First-principles data

Zr3NbC4 [#65], neutral carbon monovacancy (next to 1 Nb and 5 Zr), 32-atom cell, chemical potentials of the pure elements | HSE06 (remark: doubtful: it includes the strain energy of another functional's geometry) | defect formation enthalpy ΔHf: 0.99 eV
YCuSe2 [#14], neutral lithium in an interstitial position, 32-atom cell, chemical potentials of the pure elements | HSE06 (remark: doubtful: it includes the strain energy of another functional's geometry) | defect formation enthalpy ΔHf: 0.41 eV
PtNiAl2 [#119], neutral platinum monovacancy, 36-atom cell, chemical potentials of the pure elements | PBEsol | defect formation enthalpy ΔHf: 2.48 eV
In7P5As2 [#1], neutral phosphorus monovacancy (site 1 of 5), 28-atom cell, chemical potentials of the pure elements | PET-OMat-S (machine-learned potential) | defect formation enthalpy ΔHf: 2.12 eV
BaSrAu4 [#191], neutral strontium monovacancy, 24-atom cell, chemical potentials of the pure elements | MACE-MPA-0 (machine-learned potential) | defect formation enthalpy ΔHf: 3.18 eV
PtNi3GeSi3 [R3], neutral Pt vacancy, 32-atom cell, from the pure elements | r2SCAN+SOC (remark: doubtful: it includes the strain energy of another functional's geometry) | defect formation enthalpy ΔHf: 0.80 eV
Ba2TiRuO6 [#139], neutral titanium antisite on the barium site, 30-atom cell, chemical potentials of the pure elements | PBEsol | defect formation enthalpy ΔHf: 1.67 eV
Zr6PdBi2 [#157], neutral zirconium monovacancy (13-fold site), 27-atom cell, chemical potentials of the pure elements | PBEsol | defect formation enthalpy ΔHf: 2.44 eV
PbBi2S4 [#166], neutral bismuth monovacancy, 28-atom cell, chemical potentials of the pure elements | PET-OMat-S (machine-learned potential) (remark: doubtful: it includes the strain energy of another functional's geometry) | defect formation enthalpy ΔHf: 3.56 eV
Mg2Cd3Zn3O8 [#6], neutral zinc antisite on the magnesium site (site 1 of 2), 32-atom cell, chemical potentials of the pure elements | SevenNet-l3i5 (machine-learned potential) | defect formation enthalpy ΔHf: 2.36 eV
K2MgC2O6 [#166], neutral carbon monovacancy, 44-atom cell, chemical potentials of the pure elements | LDA (remark: doubtful: it includes the strain energy of another functional's geometry) | defect formation enthalpy ΔHf: 10.50 eV
Y4Si3 [#220], neutral yttrium monovacancy, Si-rich limit, 28-atom supercell | PBEsol | defect formation enthalpy ΔHf: 2.46 eV
Mg3YCu8 [#1], neutral magnesium monovacancy (next to 12 Cu, 1 Mg and 3 Y), 36-atom cell, chemical potentials of the pure elements | SevenNet-l3i5 (machine-learned potential) | defect formation enthalpy ΔHf: 1.13 eV
NbCrPt6 [#123], neutral oxygen in an interstitial position, 32-atom cell, chemical potentials of the pure elements | r2SCAN | defect formation enthalpy ΔHf: 1.43 eV
Ca6Zn5Ga [#65], neutral zinc monovacancy (site 1 of 3), 36-atom cell, chemical potentials of the pure elements | PBEsol | defect formation enthalpy ΔHf: 0.67 eV
ScCoH3 [#63], neutral scandium monovacancy, 40-atom cell, chemical potentials of the pure elements | r2SCAN (remark: doubtful: it includes the strain energy of another functional's geometry) | defect formation enthalpy ΔHf: 4.47 eV
TaNb2W2Mo [Amm2], neutral Nb vacancy (14-fold site), 24-atom cell, from the pure elements | TM (remark: doubtful: it includes the strain energy of another functional's geometry) | defect formation enthalpy ΔHf: 3.86 eV
Ir2PtCuAl8 [#89], neutral iridium monovacancy (next to 8 Al and 2 Pt), 24-atom cell, chemical potentials of the pure elements | LDA (remark: doubtful: it includes the strain energy of another functional's geometry) | defect formation enthalpy ΔHf: 2.11 eV
In3Ga4PAs6 [#1], neutral gallium antisite on the arsenic site (site 2 of 6), 28-atom cell, chemical potentials of the pure elements | r2SCAN-L (remark: doubtful: it includes the strain energy of another functional's geometry) | defect formation enthalpy ΔHf: 1.94 eV
Ta2Nb5Pd [#139], neutral niobium antisite on the palladium site, 32-atom cell, chemical potentials of the pure elements | HSE06 (remark: doubtful: it includes the strain energy of another functional's geometry) | defect formation enthalpy ΔHf: 0.45 eV
Cd3Hg2Se5 [Cm], neutral Se vacancy (site 3 of 3), 30-atom cell, from the pure elements | LDA | defect formation enthalpy ΔHf: 2.11 eV
sodium orthotitanate [#2], neutral oxygen monovacancy (site 4 of 4), 36-atom cell, chemical potentials of the pure elements | HSE06 (remark: doubtful: it includes the strain energy of another functional's geometry) | defect formation enthalpy ΔHf: 5.62 eV
InGa7Te3Se5 [#156], neutral tellurium antisite on the selenium site (site 1 of 5), 48-atom cell, chemical potentials of the pure elements | PET-OMAD-S+D3(BJ) (machine-learned potential) | defect formation enthalpy ΔHf: 0.45 eV
TaNb7AsP7 [P2], neutral As-on-Nb antisite (site 3 of 5), 32-atom cell, from the pure elements | PBEsol | defect formation enthalpy ΔHf: 4.27 eV